Computed values

r2SCAN+rVV10 with HSE06 band edges run on Mg2TeSe (space group Cm), Pm on Mg's site, site 2a at 0.75 0 0.21, in the growth that favours it most (remark: further charges may be stable) finished: E_form at the VBM (q = +1) = -0.74 eV, E_form at the VBM (q = 0) = 1.62 eV, E_form at the VBM (q = -1) = 4.90 eV, E_form at the VBM (q = -2) = 8.56 eV
r2SCAN with HSE06 band edges run on trigonal BaSi₄O₉ (space group P321), K at the Ba position (remark: further charges may be stable) finished: PL FWHM (300 K, electron capture, initial charge 0) = 0.88 eV
r2SCAN run on (101̄1) hexagonal GaFe₃Ge₂ surface (space group P6/mmm), terminated by half a layer of Fe, with Ge beneath finished: on-site magnetic moment μ of the outermost Fe atoms = 2.87 μB
HSE06 run on (0001) 1T-germanium diiodide surface, I-terminated, with Ge beneath, from the bulk band edges finished: ionisation energy = 6.16 eV